First-principles data

Calculations on the mean line of the regular C atoms inside the electrode in a stack of monoclinic HfO2(001) between TaC(001) electrodes with PBEsol on r2SCAN geometries (remark: one small model of the interface) yield a site-to-site standard deviation of the initial-state C 1s binding energy shift of 0.05 eV.